Simulation summary

[r2SCAN shifted to the HSE06 gap] Mg6ZrO8 in Fm-3m: direct absorption onset at α = 10 μm⁻¹ = 6.62 eV, linear absorption coefficient (direct transitions, 589 nm) = 0.00 per μm, ideal solar cell efficiency for a 0.5 μm thick absorber with direct absorption only = 0.0 %
[r2SCAN] GaMnTl2O6 in P1, No. 1: thallium 6s occupation number per atom = 0.8, centroid of the occupied Tl 6s PDOS (E_VBM = 0) = -6.52 eV, thallium 6p occupation number per atom = 0.7, centroid of the occupied Tl 6p PDOS (E_VBM = 0) = -4.26 eV, manganese 3d occupation number per atom = 4.9, centroid of the occupied Mn 3d PDOS (E_VBM = 0) = -3.22 eV
[r2SCAN] Y3Lu5O12 in I2_12_12_1, No. 24: pressure coefficient of the band gap dE_g/dP = 19.1 meV/GPa, theoretical hydrostatic deformation potential of the gap (dE_g/dlnV) = -3.02 eV, theoretical V(∂Eg^dir/∂V) = -3.03 eV, bulk modulus of elasticity = 159 GPa
[r2SCAN] AgCdRhF6 in P42nm: silver 4d occupation number per atom = 9.9, centroid of the occupied Ag 4d PDOS (E_VBM = 0) = -1.00 eV, cadmium 4d occupation number per atom = 9.9, centroid of the occupied Cd 4d PDOS (E_VBM = 0) = -7.49 eV, rhodium 4d occupation number per atom = 7.1, centroid of the occupied Rh 4d PDOS (E_VBM = 0) = -1.99 eV
[r2SCAN] AlPt3B in R-3c, No. 167: imaginary part of the interband dielectric function at 0.5 eV = 0.80, imaginary part of the interband dielectric function at 0.75 eV = 9.2, imaginary part of the interband dielectric function at 1 eV = 12, imaginary part of the interband dielectric function at 1.25 eV = 17, imaginary part of the interband dielectric function at 1.5 eV = 16, imaginary part of the interband dielectric function at 2 eV = 21
[r2SCAN] Fe3Zn in Cmmm: shear modulus μ = 68.4 GPa, elastic modulus = 179 GPa, transverse contraction ratio = 0.31, ρ = 7.93 g/cm^3, bulk modulus of elasticity = 154 GPa, universal anisotropic index = 2.3
[r2SCAN+rVV10] Ba5YS6 in C2/m (remark: metallic, and in good metals electrons carry most of the heat): bulk modulus divided by modulus of rigidity = 1.74, longitudinal wave speed cL = 4.57 km s⁻¹, transverse speed of sound = 2.61 km s⁻¹, vm = 2.90 km s⁻¹, Debye characteristic temperature = 278 K, amorphous limit of the lattice thermal conductivity = 0.56 W/m-K
[r2SCAN+rVV10] ZnAgCsI4 in P2_1/m, No. 11: electric field gradient Vzz at Cs = -1.93 ×10²¹ V/m², cesium electric field gradient (EFG) asymmetry parameter = 0.13, Cs quadrupolar coupling magnitude = 0.160 MHz, position of the highest-frequency peak in the cesium NQR spectrum = 0.034 MHz, electric field gradient Vzz at Ag = -6.71 ×10²¹ V/m², silver electric field gradient (EFG) asymmetry parameter = 0.97